First-principles data

## ZB GaAs, Pt_Ga center, charge +1, spin 1, about Cs symmetry, nucleus: As with 4 Ga at 2.45 to 2.46 Å, 6.16 Å from the atom with the most spin, mean of 2 alike
r2SCAN on HSE06 geometries results
remark: the ground state is unsure; sensitive to the k-mesh; rough, as it's sensitive to the k-mesh
⁷⁵As NQCC: 9.14 MHz